intermetallic PrAuAl in Pnma
functional: r2SCAN
bare Drude plasma energy: 3.17 eV
lowest unscreened intraband plasma energy over electric-field directions: 2.76 eV
first (lowest) plasmon energy: 12.93 eV
−ε′/ε″ (633 nm): 0.19
percentage of solar radiation absorbed by an opaque slab: 43 %
light transmittance τv of a 10 nm layer: 33 %